Crystal; Symmetry; System; Method; Result
As3Ca4La2O2; I4/mmm; (1 0 1) facet, 8.9 Å film; LDA; density of states within about 0.2 eV of the Fermi energy 0.514 states/eV per atom
MoTa5; C2/m; -; HSE06; density of states within about 0.2 eV of the Fermi energy 0.902 states/eV per atom
bcc V; -; (1 1 1) facet, 7.7 Å film; HSE06; density of states within about 0.2 eV of the Fermi energy 0.872 states/eV per atom
AlPt5; P-62m; (10-10) facet, 16.6 Å film; TASK; density of states within about 0.2 eV of the Fermi energy 0.899 states/eV per atom
Mo4Cr5; I4/mmm; (110) surface, 6.3 Å film; MS1; density of states within about 0.2 eV of the Fermi energy 1.055 states/eV per atom
Zr5GaSn2; I4/mcm; (100) surface, 11.1 Å film; r²SCAN+SOC; density of states within about 0.2 eV of the Fermi energy 1.015 states/eV per atom
PuSb; Fm-3m; (001) surface, 15.3 Å film; LDA (VWN); "density of states within about 0.2 eV of the Fermi energy 5.180 states/eV per atom; spin polarisation near the Fermi level 97.51 %; largest on-site spin moment 4.935 Bohr magnetons"
Ru5YZr4; P4/mmm; -; vdW-DF2; density of states within about 0.2 eV of the Fermi energy 0.314 states/eV per atom
AsO4Pd; I41md; (1 1 0) facet, 6.9 Å film; LDA; density of states within about 0.2 eV of the Fermi energy 0.374 states/eV per atom
Pd3Rh; I4/mmm; -; OFR2; "density of states within about 0.2 eV of the Fermi energy 1.660 states/eV per atom; Fermi-surface average of v_F 2.827 10⁵ m/s; spin polarisation near the Fermi level 4.19 %; largest on-site spin moment 0.713 Bohr magnetons"
NbMo4; I4/m; -; HSE06; density of states within about 0.2 eV of the Fermi energy 0.404 states/eV per atom
SnGe2; I41/amd; -; r²SCAN+SOC; density of states within about 0.2 eV of the Fermi energy 0.044 states/eV per atom
Fe3Ga2; R-3m; -; EV93; "density of states within about 0.2 eV of the Fermi energy 0.524 states/eV per atom; spin polarisation near the Fermi level -31.17 %; largest on-site spin moment 2.146 Bohr magnetons"
Mg4NiRh; P4/mmm; (1 1 0) facet, 11.0 Å film; LDA; density of states within about 0.2 eV of the Fermi energy 0.468 states/eV per atom
MgSrZn2; R-3m; (11-20) facet, 6.9 Å film; HSE06; density of states within about 0.2 eV of the Fermi energy 0.653 states/eV per atom
Ir3Rh2; I4/mmm; (1 1 0) facet, 5.7 Å film; PBEsol; density of states within about 0.2 eV of the Fermi energy 1.361 states/eV per atom